Simulation summary

compound & symmetry & system & functional & result \\
\hline
trigonal Te & - & (10-10) biaxial strain, ε$_{∥}$ = +1.5%, ε$_{⊥}$ = 0 & PBE & mean nearest-neighbour (NN) spacing 2.886 Å; distance from tellurium to the closest atom in its first coordination shell 2.886 Å; distance from Te to its farthest first-shell neighbor 2.892 Å \\
VTeSe & - & atomically thin sheet & LDA & mean nearest-neighbour (NN) spacing 2.511 Å; vertical height h between the lowest and highest atoms 3.287 Å; a 3.366 Å; average distance from the V site to its 6 nearest neighbors 2.549 Å \\
rhombohedral IrRuSi$_{4}$ & R-3m & keeping the RuCoSi$_{4}$ lattice & PBE & mean nearest-neighbour (NN) spacing 2.391 Å; average distance from the Ir site to its 8 nearest neighbors 2.412 Å \\
CuO & - & atomically thin sheet & PBE & mean nearest-neighbour (NN) spacing 1.951 Å; vertical height h between the lowest and highest atoms 0.504 Å; a 3.869 Å; average distance from the Cu site to its 4 nearest neighbors 1.951 Å \\
monoclinic Ge$_{6}$SeTe$_{5}$ & Cm & (001) biaxial strain, ε$_{∥}$ = +2%, ε$_{⊥}$ = 0 & r2SCAN & mean nearest-neighbour (NN) spacing 2.761 Å; distance from germanium to the closest atom in its first coordination shell 2.589 Å; distance from Ge to its farthest first-shell neighbor 3.417 Å \\
tetragonal ordered Sn$_{0.0625}$Si$_{0.4375}$Ge$_{0.5}$ & P-4m2 & +4.5% shear deformation between [001] and [100] & PBEsol & mean nearest-neighbour (NN) spacing 2.404 Å; distance from silicon to the closest atom in its first coordination shell 2.384 Å; distance from Si to its farthest first-shell neighbor 2.444 Å \\
orthorhombic Ti$_{2}$ZrBa$_{3}$O$_{9}$ & Pmm2 & uniaxial ε_[010] = -2.4%, ε$_{⊥}$ = 0 & PBEsol & mean nearest-neighbour (NN) spacing 2.100 Å; distance from titanium to the closest atom in its first coordination shell 1.830 Å; distance from Ti to its farthest first-shell neighbor 2.032 Å \\
tetragonal Bi$_{2}$YO$_{4}$Cl & P4/mmm & (110) biaxial strain, ε$_{∥}$ = +2.25%, ε$_{⊥}$ = 0 & PBEsol & mean nearest-neighbour (NN) spacing 2.402 Å; distance from chlorine to the closest atom in its first coordination shell 3.391 Å; distance from Cl to its farthest first-shell neighbor 3.889 Å \\